Ga<sub>3</sub>PAsSb(11-20) slab (No. 156), 8.1 Å film by DFT (PBE) => ionisation energy 4.85 eV
HfSeS (No. 8), free-standing 2D crystal, 1 layer by r2SCAN+D3(BJ) => cleavage energy E<sub>cl</sub> 0.32 J m⁻²